Simulation summary

ordered Ge0.25Si0.75 (No. 115), Ni at an interstitial site, ordered alloy by r²SCAN (remark: may be far off, from a poor partition) → QTAIM charge of the Ni atom with the defect in the 0 charge state -0.25 e